First-principles data

Hf2Zr4Pt3AuNi2Al6 [Cm] by LDA (remark: doubtful: it includes the strain energy of another functional's geometry) => ΔE_mix vs. Amm2 HfZr2Pt2NiAl3 and Amm2 HfZr2Au2NiAl3 3.532 meV per atom
Hf2Zr4PtAu3Ni2Al6 [Cm] by LDA (remark: doubtful: it includes the strain energy of another functional's geometry) => ΔE_mix vs. Amm2 HfZr2Pt2NiAl3 and Amm2 HfZr2Au2NiAl3 2.410 meV per atom